First-principles data

RPBE run on B in fcc Rh (at the Σ7 (321)[-111] STGB), with 1.23 solute atoms per square nanometre (remark: the same calculation in r2SCAN missed its lab check) finished: strongest-binding-site segregation energy, relative to the most stable site in bulk Rh (negative if bound) = -0.93 eV